First-principles data

r2SCAN run on monoclinic AgPtAuO2 (P2/m) (remark: the magnetic order is undecided) finished: Js = 0.03 T, magnitude of the spin polarisation P at the Fermi energy = 22 %
r2SCAN run on hexagonal IrAl3 (P63/mmc) finished: formation energy per atom = -0.74 eV per atom
r2SCAN+U run on PtTiF4 (P-1) (remark: the magnetic order is undecided) finished: maximum atomic magnetic moment μ_max = 0.52 μB, Js = 0.02 T, magnitude of the spin polarisation P at the Fermi energy = 32 %, lowest energy among non-FM spin configurations, referenced to FM = 0.0 meV per magnetic atom
r2SCAN run on SbAs (R-3m) finished: magnetization M = 0.00 μB per atom
r2SCAN+U run on monoclinic nickel pyrovanadate (C2/c) finished: maximal altermagnetic spin-splitting energy = 0.21 eV, avg. altermagnetic splitting ΔE_avg = 0.048 eV, energy gain of the most stable altermagnetic configuration over the lowest non-altermagnetic one = 1.1 meV per magnetic atom
r2SCAN run on cubic potassium magnesium hydride (Pm-3m) finished: crystallographic density Dx = 1.73 g cm⁻³, formation energy with respect to competing phases = -17 meV/atom, energy of cohesion = 2.27 eV per atom
r2SCAN run on trigonal Al2IrO6 (P-31c), (0001) face (remark: may be polar) finished: surface energy = 1.23 J m⁻²
r2SCAN run on Mn2NiSi3 (P212121) finished: calculated energy band gap = 0.00 eV
r2SCAN+rVV10 run on rhombohedral CdAlSbTe (R3m) finished: crystallographic density Dx = 5.11 g cm⁻³, formation energy with respect to competing phases = 15 meV/atom, energy of cohesion = 2.96 eV per atom
r2SCAN+rVV10 run on triclinic Au4PCl (P-1) finished: formation energy per atom = -0.15 eV per atom
G0W0@r2SCAN run on YbHgCl2 (P-3m1), start: r²SCAN finished: minimum direct band gap Eg (G0W0 on r2SCAN) = 1.32 eV, Eg,dir − Eg (G0W0 on r2SCAN) = 0.00 eV
r2SCAN run on monoclinic Hf4Mn2In5 (P2/m) finished: maximum atomic magnetic moment μ_max = 2.83 μB, Js = 0.23 T, magnitude of the spin polarisation P at the Fermi energy = 16 %, lowest energy among non-FM spin configurations, referenced to FM = 5 meV per magnetic atom
r2SCAN run on monoclinic CaFeAs2 (P21/m) finished: maximum atomic magnetic moment μ_max = 2.86 μB, Js = 0.00 T, lowest energy among non-FM spin configurations, referenced to FM = -239 meV per magnetic atom
HSE06 run on orthorhombic K2Ba3Nb2Re2O13 (Cmcm) finished: calculated energy band gap = 0.00 eV
r2SCAN+DMFT at 300 K with a fixed double counting run on rhombohedral Mn2AlC (R-3m), double counting: fixed, bands: r2scan, kelvin: 300 finished: proportion of states on the magnetic ions at the poorer edge of the DMFT band gap, defined as 0 if the gap is absent or set by a broad band = 0.00 %
r2SCAN+U run on orthorhombic lithium vanadium oxyfluoride (Cmcm) finished: volume = 8.6 Å³ per atom